First-principles data

1. triclinic In$_{7}$As$_{6}$Sb (P1), neutral In monovacancy (site 1 of 7), 28-atom cell, from the pure elements: PBEsol defect formation energy 2.79 eV
2. tetragonal Sc$_{5}$PdGa$_{4}$ (P4/mmm), neutral Ga monovacancy (8-fold site), 40-atom cell, from the pure elements: SOGGA (remark: doubtful: it includes the strain energy of another functional's geometry) defect formation energy 1.61 eV
3. tetragonal Sc$_{5}$Pd$_{2}$Au (I4/mcm), neutral Sc on the Au site, 32-atom cell, from the pure elements: r2SCAN+SOC (remark: doubtful: it includes the strain energy of another functional's geometry) defect formation energy 2.47 eV
4. Ta3Mo2 (P4/mmm), neutral Mo vacancy (site 2 of 2), 40-atom cell, Ta-rich: r2SCAN+D3(BJ) defect formation energy 3.14 eV